In experiments on TiSe (phase not stated), the formation enthalpy is -222 kJ/mol (298.15 K, provisional value, uncertainty 42 kJ/mol, phase homogeneity range uncertain, calorimetry). We ran PBE on titanium monoselenide (TiSe) in P63/mmc, No. 194 and found that its formation enthalpy is -1.09 eV per atom.
We ran PBE on F12HfMoZr2 in R-3m, No. 166 (remark: doubtful: it includes the strain energy of another functional's geometry) and found that its formation enthalpy is -3.03 eV per atom.
When Ge3Si2Sn in Cc, No. 9 is calculated with r2SCAN+rVV10 (remark: doubtful: it includes the strain energy of another functional's geometry), the formation enthalpy is 0.04 eV per atom.
When HfN3TiZr in Imm2, No. 44 is calculated with LDA (remark: doubtful: it includes the strain energy of another functional's geometry), the formation enthalpy is -2.36 eV per atom.